silver(111) coating on titanium monosilicide (210) (FeB structure)
functional: r2SCAN+rVV10
W_sep: 1.95 J m⁻²
adhesion energy W_ad (capped at twice the metal's surface energy): 1.95 J m⁻²
contact angle θ: 55 deg
equilibrium interface separation d_eq: 2.04 angstrom

tetragonal hafnium dihydride (112)/tetragonal InGaP2(100) [zincblende (110)]
functional: r2SCAN+rVV10
remark: this method failed a lab check: work of separation
W_sep: 1.82 J m⁻²

interface of In0.5Ga0.5As0.5P0.5 with AlAsP (P content 25%) on GaAs(001)
functional: HSE06 with spin–orbit coupling
CBO (AlAs0.75P0.25 relative to In0.5Ga0.5As0.5P0.5): 0.090 eV
VBO (In0.5Ga0.5As0.5P0.5 relative to AlAs0.75P0.25): 0.531 eV
calculated E_g(In0.5Ga0.5As0.5P0.5): 1.320 eV
calculated E_g(AlAs0.75P0.25): 1.941 eV

monolayer germanium monohydride stacked on monolayer bismuth oxybromide
functional: r2SCAN+rVV10 with HSE06 band edges
remark: this method failed a lab check: barrier for holes
VBO (BiOBr relative to GeH): -2.814 eV

Fm-3m NaCl(110) on Fm-3m CeO2(110)
functional: r2SCAN+rVV10 with HSE06 band edges
VBO (NaCl relative to CeO2): 0.12 eV
CBO (NaCl relative to CeO2): 3.33 eV

Cl as an interstitial at the interface of C49-TiSi2(010) on Si(001), 1.69×10¹⁴ per cm²
functional: HSE06
remark: another sort of site lies lower; the contact is strongly strained; a lone dopant may differ; an idealized interface; the same calculation in r2SCAN failed its lab check
E_seg (from bulk Si): -3.17 eV
E_interface − E_bulk(C49-TiSi2) of the dopant: -6.99 eV
partition energy, bulk C49-TiSi2 minus bulk Si: 3.81 eV

In0.625Ga0.375As/In0.5625Al0.4375P on InP(110)
functional: HSE06 with spin–orbit coupling
CBO (In0.5625Al0.4375P relative to In0.625Ga0.375As): 0.669 eV
VBO (In0.625Ga0.375As relative to In0.5625Al0.4375P): 0.588 eV
calculated E_g(In0.625Ga0.375As): 0.553 eV
calculated E_g(In0.5625Al0.4375P): 1.809 eV

monolayer phosphorene on Al(100)
functional: r2SCAN+rVV10 with HSE06 band edges
remark: this method failed a lab check: a barrier's change between two contacts, against spectra
E_c − E_F at the interface: 0.468 eV
E_F − E_v at the interface: 1.05 eV

In0.1875Ga0.8125As/Al0.375Ga0.625As0.9375Sb0.0625 on GaAs(001)
functional: HSE06 with spin–orbit coupling
CBO (Al0.375Ga0.625As0.9375Sb0.0625 relative to In0.1875Ga0.8125As): 0.448 eV
VBO (In0.1875Ga0.8125As relative to Al0.375Ga0.625As0.9375Sb0.0625): 0.170 eV
calculated E_g(In0.1875Ga0.8125As): 1.035 eV
calculated E_g(Al0.375Ga0.625As0.9375Sb0.0625): 1.652 eV

dicobalt silicide on a 6H-SiC(000-1) substrate
functional: r2SCAN
γ_int: 2.02 J m⁻²

Ru3Ag electrode on zirconia
functional: r2SCAN
remark: a learned potential made the glass; this method failed a lab check: effective work function on HfO₂
effective workfunction Φ_eff: 4.190 eV

orthorhombic thallium iodide (001)/monoclinic vanadium pentoxide (001) interface
functional: r2SCAN+rVV10 with HSE06 band edges
VBO (TlI relative to V2O5): 2.71 eV

Sn3Sc electrode on silica
functional: r2SCAN
remark: a learned potential made the glass
effective workfunction Φ_eff: 3.939 eV
separated-electrode WF: 3.965 eV
unrelaxed work of separation: 0.308 J m⁻²

cubic germanium(100)/hexagonal tungsten diselenide (0001) interface
functional: r2SCAN+rVV10 with HSE06 band edges
VBO (Ge relative to WSe2): 0.82 eV
CBO (Ge relative to WSe2): 0.08 eV

interface of β-Al0.25In0.25Ga1.5O3 with β-(Al0.25Ga0.75)2O3 on β-Al0.25In0.25Ga1.5O3(010)
functional: a dielectric-dependent hybrid with spin–orbit coupling
CBO (β-(Al0.25Ga0.75)2O3 relative to β-Al0.25In0.25Ga1.5O3): 0.449 eV
calculated E_g(β-Al0.25In0.25Ga1.5O3): 4.944 eV
calculated E_g(β-(Al0.25Ga0.75)2O3): 5.315 eV

W dopant on the interfacial Ni site of the NiSi(001)/Si(001) contact, 1.12×10¹⁴ per cm²
functional: HSE06
remark: the contact is strongly strained; a lone dopant may differ; an idealized interface; the same calculation in r2SCAN failed its lab check
interfacial segregation energy relative to bulk NiSi: -1.69 eV